Calculated properties

formula & case & theory & remark & ⁷¹Ga C_Q [MHz] \\
\hline
a-InGaZnO4 (cooling rate 270 K/ps) & Ga atom (bonded to 5 O at 1.82 to 2.15 Å), defect-free, melt-quenched sample 6 & r²SCAN with semicore states & such values missed their lab check; a learned potential made the glass & -18.3 \\